DFT results

According to vdW-DF-C09, CrSb3Se4S4 (C2/m) (remark: doubtful: it includes the strain energy of another functional's geometry) has a CrSb3S8–CrSb3Se8 mixing energy (R-3m endmembers as reference) of 2.111 meV per atom.